triclinic InNbO3 [P-1, triclinic] | DFT-r2SCAN | heat of formation: -2.30 eV/atom
tetragonal LiSr2IO6 [I4/m, tetragonal] | DFT-r2SCAN | heat of formation: -2.03 eV/atom
BaZnFeF7 [P21/c] | a test of r²SCAN+U's magnetic order (no splitting calculated) | average altermagnetic spin splitting (HSE06): 0.000 eV
rhombohedral Lu2MoFe3 [R-3m, rhombohedral] | DFT-PBEsol | density ρ: 11.10 g cm⁻³ | decomposition energy (negative if stable): 27 meV atom⁻¹ | DOS at the Fermi level: 0.84 per eV per atom
NiAs-type IrSn, (20-21) face | DFT-r2SCAN | workfunction: 4.44 eV
rhombohedral BiAlO3 | DFT-r2SCAN | density ρ: 8.47 g cm⁻³ | decomposition energy (negative if stable): 53 meV atom⁻¹ | cohesive energy E_c: 5.14 eV/atom; vs observed: density = 8.201 g/cm³ (perovskite, from unit-cell volume)
monoclinic GdCu2O4 [C2/c, monoclinic] | r²SCAN+DMFT at 600 K | magnetic-ion contribution to the states at the poorer edge of the DMFT gap (0 if there is no gap or a wide band sets it): 7 %
orthorhombic CaAgSb [Pnma, orthorhombic] | r²SCAN+rVV10 | net magnetic moment μ: 0.00 μ_B/atom
orthorhombic Zr12O11 [Pmm2, orthorhombic], treated as non-magnetic | DFT-r2SCAN | density ρ: 6.86 g cm⁻³ | cohesive energy E_c: 7.10 eV/atom | DOS at the Fermi level: 0.017 per eV per atom
tetragonal CoTi2N2 [P4/nmm, tetragonal] | DFT-r2SCAN | heat of formation: -1.49 eV/atom
orthorhombic GeRuO4 [Cmcm, orthorhombic] | DFT-r2SCAN | density ρ: 5.66 g cm⁻³ | decomposition energy (negative if stable): 182 meV atom⁻¹ | cohesive energy E_c: 4.91 eV/atom
hexagonal NaBeSb [P63/mmc, hexagonal] | DFT-r2SCAN | computed lowest direct bandgap: 1.94 eV